First-principles data

According to N12, a neutral Te vacancy (site 1 of 6) in Sc2Te3 (P-1) (40-atom cell, Sc-rich) (remark: doubtful: it includes the strain energy of another functional's geometry) has an E_form of 1.18 eV.

At the DFT-r2SCAN level, the neutral point defect Bi_{Pt} in Hf-Pt-In-Bi compound Hf2Pt2InBi (I-42d) (vs. pure elements, 24 atoms/cell) shows an E_form of 6.43 eV.

At the DFT-PBEsol level, the neutral point defect V_{Co} (next to 1 Al, 4 Co and 7 Cu) in Co-Cu-Al compound Co4Cu7Al (Cm) (vs. pure elements, 36 atoms/cell) shows an E_form of 1.21 eV.

According to BEEF-vdW, a neutral Hf-on-Rh antisite in Hf2ZrRh (P4/mmm) (32-atom cell, from the pure elements) (remark: doubtful: it includes the strain energy of another functional's geometry) has an E_form of 3.11 eV.